WNi6Sb (Pmm2) by r²SCAN → interband imaginary permittivity ε″ at 0.5 eV 60, interband imaginary permittivity ε″ at 0.75 eV 46, interband imaginary permittivity ε″ at 1 eV 37, interband imaginary permittivity ε″ at 1.25 eV 34, interband imaginary permittivity ε″ at 1.5 eV 35, interband imaginary permittivity ε″ at 2 eV 32